DFT results

Ca2Rh6B (space group #225) / GGA-PBEsol / N(E) within ~0.4 eV of E_F 0.812 states/eV per atom
FeCo4Ni4(001) slab (space group #139), 5.2 Å thick film / HSE (remark: doubtful: it includes the strain energy of another functional's geometry) / surface energy 1.67 J m⁻²
NaMnSi2O6 (space group C2/c), Sn substituting for Mn, 1 in 4 / optPBE-vdW / total spin magnetic moment of the cell 13 μB / highest spin magnetic moment among all atomic sites 4.397 μB
ordered Na0.8Li0.2I (space group #166), neutral vacancy on the iodine sublattice (site 3 of 3), pure-element reservoirs, 30-atom supercell / r²SCAN / defect formation energy 4.01 eV
CdZn3S3Te (space group #44) / PET-OMat-S (machine-learned potential) / θ_D from the mean sound velocity 264.1 K
ordered GaP0.625As0.375 (space group #156) / HSE / calculated widest band gap in the vicinity of the Fermi level 1.714 eV / calculated energy of the lowest unoccupied state relative to the highest occupied state 1.714 eV
scheelite-type ScVO4(001) slab, 13.2 Å thick film / GGA-PBEsol / ionization potential (IP) 7.74 eV
Hf8CN5 (space group P1), P substituting for N (site 4 of 5), 1 in 10 / LDA / N(E) within ~0.4 eV of E_F 0.475 states/eV per atom